dried non-crystalline SiO2 featuring exposed, strained Si sites and free OH groups at an areal density of 1.4 nm⁻², SnCl4 adsorbed, 1.45 nm² cell by ωB97M-V//r2SCAN+rVV10 (remark: not checked against measurements; one patch of a glass that a learned potential made; the slab has a lower form) => molecular E_ads, negative for exothermic adsorption -0.91 eV
amorphous HfO2 with 6.7 OH per nm², tetrakis(dimethylamido)hafnium adsorbed on a full inhibitor layer of CF3COOH (bound by CF3COOH + OH* → C2O2F3* + H2O; 4.2 per nm²), less one molecule per cell,, 1.19 nm² cell by optB88-vdW//r2SCAN+rVV10 (remark: not checked against measurements; one patch of a glass that a learned potential made) => molecular E_ads, negative for exothermic adsorption -1.19 eV